Simulation summary

a (001)-oriented rock-salt InAs surface (Fm3̄m, cubic) (8.5 Å film) was studied in PBEsol, where its mean NN distance equals 2.787 Å, its film thickness (nucleus to nucleus) equals 5.745 Å and its shortest interatomic distance equals 2.751 Å.
a (001)-oriented rutile GeO₂ surface (P4₂/mnm, tetragonal) (7.2 Å film) was studied in PBEsol, where its mean NN distance equals 1.841 Å and its film thickness (nucleus to nucleus) equals 6.124 Å.
a (001)-oriented GeSiO₄ surface (P2₁, monoclinic) (21.4 Å film) was studied in PBE, where its mean NN distance equals 1.673 Å, its film thickness (nucleus to nucleus) equals 21.13 Å and its shortest interatomic distance equals 1.634 Å.
a (101̄0)-oriented anti-NiAs-type NbN surface (10.2 Å film) was studied in PBEsol, where its mean NN distance equals 2.152 Å, its film thickness (nucleus to nucleus) equals 9.015 Å and its shortest interatomic distance equals 2.117 Å.
a (112̄0)-oriented Cd₂SSe surface (R3m, rhombohedral) (6.4 Å film) was studied in PBE, where its mean NN distance equals 2.537 Å, its film thickness (nucleus to nucleus) equals 4.722 Å and its shortest interatomic distance equals 2.480 Å.
a (010)-oriented HfZr₂N₃ surface (Immm, orthorhombic) (9.1 Å film) was studied in r²SCAN, where its mean NN distance equals 2.205 Å, its film thickness (nucleus to nucleus) equals 6.947 Å and its shortest interatomic distance equals 2.121 Å.
A sheet of PbSnO2 (Pmm2) (2 layers) was studied in rVV10, where its mean NN distance equals 2.267 Å, its out-of-plane distance between the outermost atoms equals 7.566 Å and its mean layer spacing equals 5.079 Å.
A freestanding sheet of Hf₃S₄Se₂ (Cm, monoclinic) (1 layer) was studied in PBE+D3(BJ), where its mean NN distance equals 2.564 Å, its out-of-plane distance between the outermost atoms equals 3.077 Å, its lattice constant a equals 3.654 Å and its cell length b equals 18.94 Å.
Within PBEsol, a (112̄0)-oriented θ-TaN surface (P6̄m2, hexagonal) (10.2 Å film) is found to have a mean NN distance of 2.156 Å, a film thickness (nucleus to nucleus) of 8.605 Å and a shortest interatomic distance of 2.052 Å.
A freestanding sheet of BiSbSeTe₂ (C2/m, monoclinic) (2 layers) was studied in r2SCAN+D3(BJ), where its mean NN distance equals 2.995 Å, its out-of-plane distance between the outermost atoms equals 17.41 Å and its mean layer spacing equals 10.24 Å.
The (10-10) surface of delafossite CuInO2 (R-3m) (3.9 Å film) was studied in PBE, where its mean NN distance equals 1.880 Å and its film thickness (nucleus to nucleus) equals 3.144 Å.
Within PBEsol, a (010)-oriented M'-YTaO₄ surface (10.8 Å film) is found to have a mean NN distance of 1.958 Å, a film thickness (nucleus to nucleus) of 9.980 Å and a shortest interatomic distance of 1.844 Å.